Simulation summary

Si(100)-(2×1), with one H on each dimer atom, etch step (*Si)SiF3 + HF(g) + NH3(g) → *SiH + NH3(g) + SiF4(g) (HF breaking the last Si-Si back bond, with NH3 as the proton's relay; once the site has reacted with 2 HF), 1.18 nm² cell; ωB97M-V//r2SCAN+rVV10 (remark: r2SCAN+rVV10 missed its lab check on barriers; a higher saddle may lie on the way); activation barrier (from the adsorbed state) 0.64 eV
SiO2(101) (α-cristobalite, 4.9 single silanols/nm²), reaction O-BBr2* + H2O → O-BBr(OH)* + HBr (co-reactant's ligand exchange; following O-H* + BBr3 → O-BBr2* + HBr; the grafted B is bonded to one O of the surface), simulation box cross-sectional area: 1.63 nm2; RPBE//r2SCAN+rVV10 (remark: r2SCAN+rVV10 missed its lab check on barriers); activation barrier (from the adsorbed state) 0.35 eV; transition-state energy (relative to the separated reactants) -0.14 eV; reverse barrier (from the adsorbed products) 0.59 eV; overall barrier (largest rise from any state to a later one, desorption included) 0.35 eV
germanium (100)-(2×1) surface whose dimers each carry one OH and one H, with OH always on the same side of the row, etch step (*Ge)2(*GeH)Ge(OH) + HBr(g) → (*Ge)2(*GeH)GeBr + H2O(g) (HBr replacing OH), the Ge whose 1.80 Å bond is severed, initially bonded to O (1.80 Å) and Ge (2.44, 2.45, 2.52 Å), simulation cell of 1.28 nm²; HSE06-D3(BJ)//r2SCAN+rVV10 (remark: r2SCAN+rVV10 missed its lab check on barriers; a higher saddle may lie on the way; a proton is already shared or passed in the adsorbed state; the saddle covers only a later part of the step); activation barrier (from the adsorbed state) 0.21 eV
β-Si3N4(0001) with 6.0 NH2 and 6.0 NH per nm², etch step (*N)SiF3 + HCl(g) + NH3(g) → *NH + NH3(g) + SiClF3(g) (HCl breaking the last Si-N back bond, with NH3 as the proton's relay; once the site has reacted with 2 HF), 1.50 nm² cell; HSE06-D3(BJ)//r2SCAN+rVV10 with a ωB97M-V cluster correction (remark: r2SCAN+rVV10 missed its lab check on barriers; a higher saddle may lie on the way; a proton is already shared or passed in the adsorbed state); activation barrier (from the adsorbed state) 1.37 eV; overall barrier (largest rise from any state to a later one, desorption included) 1.50 eV
bare α-Al2O3(0001), etch step CH3Cl(g) → CH3 (on 1 O) + Cl (on 1 Al), with the surface's O-Al and O-Al formed (CH3Cl breaking its C-Cl bond), 1.37 nm² cell; ωB97M-V//r2SCAN+rVV10 (remark: not checked against measurements); activation barrier (from the adsorbed state) 1.32 eV; transition-state energy (relative to the separated reactants) 0.39 eV; reverse barrier 2.25 eV